Calculated properties

At the DFT-r2SCAN level, La3CmO7 (space group Cmcm) shows a mean atomic volume of 16 Å³/atom.